First-principles data

At the DFT-PBEsol level, InAg2Au in I4/mmm, No. 139 shows a formation enthalpy of -0.12 eV atom⁻¹.